crystal	space group	case	method	remark	substitution energy E_sub [eV]
hexagonal Ti₄AlSiC₂	P6̄m2, hexagonal	Ta dopant on a Ti site (Ta_Ti) (site 1 of 2), substituted fraction x = 1/16	SevenNet-0 (machine-learned potential)	-	0.2
tetragonal MnFeSi₂	P4/mmm, tetragonal	Ru dopant on a Fe site (Ru_Fe), substituted fraction x = 1/8	PET-OMat-S (machine-learned potential)	-	0.0
hexagonal Au₃Ag₃Ga	P6₃/m, hexagonal	Ge dopant on a Ga site (Ge_Ga), substituted fraction x = 1/4	BEEF-vdW	doubtful	0.5
monoclinic TlTe	C2/c, monoclinic	Cd dopant on a Tl site (Cd_Tl), substituted fraction x = 1/16	PET-OMAD-S (machine-learned potential)	-	0.1
Cu17In2	R-3m	Pd substituting for Cu (14-fold site), 1 in 34	DFT (PBEsol)	-	-0.6
cubic Co₂FeAl	Fm3̄m, cubic	Pt dopant on a Co site (Pt_Co), substituted fraction x = 1/16	SevenNet-0 (machine-learned potential)	-	-0.5
monoclinic LaRuSi₂	P2₁/m, monoclinic	Pt dopant on a Ru site (Pt_Ru), substituted fraction x = 1/8	MACE-MPA-0 (machine-learned potential)	-	-0.5
MgPt2Al	I4/mmm	In substituting for Mg, 1 in 8	DFT (r2SCAN)	-	1.5
antiperovskite Ca3SnO	Pm-3m	Te substituting for Sn, 1 in 7	LAK	doubtful: it includes the strain energy of another functional's geometry	0.2
rhombohedral Ca₂ZrPbO₆	R3, rhombohedral	S dopant on an O site (S_O) (site 1 of 2), substituted fraction x = 1/24	DFT (PBEsol)	doubtful: the cell isn't fully relaxed	3.4
tetragonal Ca₃Ir₄Si₄	I4̄2m, tetragonal	Cu dopant on an Ir site (Cu_Ir), substituted fraction x = 1/12	hybrid DFT (HSE06)	-	1.4
triclinic NiCu₇Zn₄	P1̄, triclinic	Au dopant on a Cu site (Au_Cu) (next to 7 Cu, 2 Ni and 3 Zn), substituted fraction x = 1/14	r2SCAN+rVV10	doubtful: it includes the strain energy of another functional's geometry	0.0
monoclinic Ga₅Al₂As₄Sb₃	Cm, monoclinic	S dopant on an As site (S_As) (site 4 of 4), substituted fraction x = 1/12	optB88-vdW	doubtful: it includes the strain energy of another functional's geometry	-0.3
rhombohedral Sc₄C₂Bi	R3̄m, rhombohedral	Pb dopant on a Bi site (Pb_Bi), substituted fraction x = 1/4	N12	doubtful: it includes the strain energy of another functional's geometry	0.3
monoclinic ordered Cd₀.₅Zn₀.₅Se	C2, monoclinic	Bi dopant on a Se site (Bi_Se) (next to 1 Cd and 3 Zn), substituted fraction x = 1/18	DFT (PBEsol)	doubtful	2.7
hexagonal Zr₅In	P6̄2m, hexagonal	Pb dopant on an In site (Pb_In), substituted fraction x = 1/6	hybrid DFT (HSE06)	-	0.2
hexagonal La₄NS₃Cl₃	P6₃mc, hexagonal	As dopant on a N site (As_N), substituted fraction x = 1/4	DFT-LDA	doubtful: it includes the strain energy of another functional's geometry	4.5
monoclinic SrBeF₄	P2₁/c, monoclinic	Cu dopant on a Be site (Cu_Be), substituted fraction x = 1/8	MACE-MPA-0 (machine-learned potential)	-	6.1
tetragonal Ta₃B₂	P4/mbm, tetragonal	Se dopant on a B site (Se_B), substituted fraction x = 1/12	hybrid DFT (HSE06)	doubtful: it includes the strain energy of another functional's geometry	2.2
FeCo2Ga	Fm-3m	Cd substituting for Fe, 1 in 8	DFT (r2SCAN)	-	2.5
orthorhombic ordered Si₀.₅Ge₀.₅	Pmm2, orthorhombic	Mg dopant on a Si site (Mg_Si) (site 3 of 5), substituted fraction x = 1/16	SCAN+rVV10	doubtful: it includes the strain energy of another functional's geometry	1.8
BaSi2	P6/mmm	Ni substituting for Si, 1 in 24	DFT (PBEsol)	doubtful	-1.0
tetragonal Zr₅Co₂Ga	I4/mcm, tetragonal	Al dopant on a Ga site (Al_Ga), substituted fraction x = 1/4	vdW-DF-C09	doubtful: it includes the strain energy of another functional's geometry	0.6
orthorhombic perovskite LaYO₃	-	Ta dopant on an Y site (Ta_Y), substituted fraction x = 1/8	DFT (PBEsol)	-	4.2